Within r²SCAN, an interstitial hydrogen atom in cubic ZnS (charge +1) (remark: such values missed their lab check, which had only other elements) is found to have an initial-state S 2p core-level binding energy shift relative to the pristine crystal for an atom 1.3 Å from the defect center of 1.42 eV, an initial-state Zn 2p core-level binding energy shift relative to the pristine crystal for an atom 2.1 Å from the defect center of 1.22 eV, a Zn 2p ΔBE (initial state, defective minus perfect crystal, 3-atom average at 3.0 Å from the defect center) of 0.54 eV, a S 2p ΔBE (initial state, defective minus perfect crystal, 3-atom average at 3.1 Å from the defect center) of 0.59 eV, a S 2p ΔBE (initial state, defective minus perfect crystal, 6-atom average at 3.9 Å from the defect center) of 0.39 eV and an initial-state Zn 2p core-level binding energy shift relative to the pristine crystal for an atom 4.1 Å from the defect center of 0.39 eV.